First-principles data

[LAK on r2SCAN geometries] In-Ga-Zn oxide (amorphous, 2:3:1 metal atomic ratio), O atom (bonded to 2 In and 2 Ga; to 1 In and 2 Ga without the defect; 3.42 Å from the defect) at an O vacancy (charge +2; the missing O was bonded to 1 In and 2 Ga; nearest metals Ga at 2.0 Å, In at 2.0 Å, Ga at 3.0 Å, Ga at 3.1 Å and Ga at 3.5 Å) (remark: such values missed their lab check; a learned potential made the glass): ¹⁷O quadrupolar coupling constant C_Q = -1.70 MHz
[PBEsol on HSE06 geometries] zircon-type ZrSiO4, defect pair of a Zr vacancy and a substitutional P impurity at the Si site, charge 0, spin 1/2, about C1 symmetry, nucleus: Zr with 8 O at 2.12 to 2.28 Å, 4.22 Å from the atom with the most spin (remark: this charge is never the stable one): quadrupole interaction constant eQV_zz/h for zirconium-91 = 13.5 MHz, spin density integrated over the atom's Voronoi cell = 0.000 electrons
[HSE06 hybrid DFT] monoclinic zirconia (P2_1/c, #14), defect pair of an O vacancy and a substitutional Mg impurity at the Zr site, charge +1, spin 1/2, on the O site with 3 Zr at a mean 2.09 Å, about C1 symmetry, nucleus: Zr with 7 O at 2.04 to 2.28 Å, 4.64 Å from the atom with the most spin (remark: this charge is never the stable one; the isotropic part lacks core polarization): axial hyperfine parameter b of ⁹¹Zr (defined by A∥ = a + 2b) = -1.04 MHz
[r2SCAN meta-GGA] ZnTe:I (F-43m, N_I = 5.6×10²⁰ cm⁻³, 3.12% of Te sites), periodically arranged neutral impurities, cell dimensions from r2SCAN+rVV10 for the undoped crystal, no spin-orbit interaction (remark: the same calculation in HSE06 missed its lab check): computed doping-induced band gap change between the host-like band edges = -0.006 eV
[DD-r2SCAN] rutile titanium dioxide (P4_2/mnm, #136), substitutional Hg impurity at the Ti site, total magnetization (μB): 0 for q = 0, 1 for q = -1, metastable minimum for q = 0 (remark: one charge is never the lowest (negative U); depends on the cell's size; such barriers missed their lab check, and real ones can be far lower): classical activation energy for electron capture at charge 0, from the CC diagram = 0.64 eV, Marcus activation energy for electron capture by the defect in charge state 0 = 0.80 eV
[LC-ωPBE-D3(BJ)/SMD//B3LYP-D4] aqueous-phase Si–C bond cleavage by H2O in a SiF3-CH3 cluster model of low-k organosilicate glass, neat H₂O, associative path, 6 added explicit H₂O (remark: this method missed its lab check): Gibbs free energy of association of the separated reactants into the reactant complex at 25 °C = 25.9 kJ/mol, ΔG of TS1 for Si-O bond formation at 25 °C with respect to the separate reactants = 38.9 kJ/mol, ΔG of the first intermediate (adduct) vs. separated reactants at 25 °C = 31.7 kJ/mol, G_rel of intermediate 2 (adduct, 25 °C, reference: reactants at infinite separation) = 20.6 kJ/mol, third-transition-state Gibbs energy measured from the separated reactants, for breaking of the Si-C bond and transfer of H, 25 °C = 140.8 kJ/mol, relative Gibbs energy of the post-reaction complex (25 °C, separated reactants as zero) = -68.5 kJ/mol
[binary-encounter-Bethe (BEB) theory on G0W0 levels//ωB97X-D3(BJ)] gaseous NiCl(OH), name: chloro(hydroxo)nickel (remark: not checked against measurements): total electron-impact ionization cross section at 100 eV = 8.36 Å², total electron-impact ionization cross section at 200 eV = 7.38 Å², total electron-impact ionization cross section at 500 eV = 4.84 Å², total electron-impact ionization cross section at 1000 eV = 3.09 Å²
[r2SCAN meta-GGA] carbon on the oxygen site with added hydrogen near the interface of a-SiO2 on a-InGaZnO4, 1.2 Å deep in a-SiO2, measured from interface 1 (remark: one site in one model; its depth differs with its charge; not checked against measurements): detachment energy of hydrogen as a free atom, with the charge state staying at +1 = 4.19 eV